Calculated properties

Fe2Co2Ni3Pd3 [Pm], 1 + 1 superlattice / DFT (PBEsol) / mean Ni–neighbor distance (12 nearest neighbors) 2.579 Å / mean Pd–neighbor distance (12 nearest neighbors) 2.590 Å
Mn2NiPdAl4 [Pmmm], 1 + 1 superlattice / DFT (PBEsol) / mean Ni–neighbor distance (12 nearest neighbors) 2.626 Å